Within HSE06, a Nb self-interstitial (Nb(i)) in monoclinic InNbO4 [C2/m] is found to have a (+2/+1) level relative to the valence band maximum of 3.51 eV, a (+2/+1) level's depth below the conduction band minimum of 1.54 eV, a (+1/0) level relative to the valence band maximum of 4.84 eV and a (+1/0) level's depth below the conduction band minimum of 0.21 eV.
F on C's site next to a vacancy of C in 4H-SiC [P63mc] was studied in r2SCAN (remark: at or just beyond a band edge in HSE06), where its (+4/+3) level relative to the valence band maximum equals -0.36 eV.